DFT results

Compound; System; Functional; Remark; Energy relative to the monoclinic phase [meV per formula unit]
tetragonal (P42/nmc) ZrO2 with Ba on 6.25% of the cation sites and Mo on 6.25% of the cation sites; stress-free, one quasi-random Zr28Ba2Mo2O64 cell; HSE06 on r2SCAN+rVV10 geometries; "the same calculation in r2SCAN+rVV10 missed its lab check; the monoclinic phase is strongly distorted"; 10.2
antipolar orthorhombic (Pbca) ZrO2 with Al on 12.5% of the cation sites and Mo on 6.25% of the cation sites; stress-free, one quasi-random Zr26Al4Mo2O64 cell; DFT-LDA; "not checked against measurements; the monoclinic phase is strongly distorted"; 71.5